Calculated properties

Q: What does r2SCAN on HSE06 geometries give for Ba on Hf's site next to a vacancy of O in monoclinic HfO2 (P21/c) (charge -3, spin 1/2, on the O site with 3 Hf at a mean 2.08 Å, about C1 symmetry, nucleus: Hf with 7 O at 2.05 to 2.24 Å, 3.49 Å from the atom with the most spin)?
A: The Voronoi atomic spin population ρ is 0.007 electrons.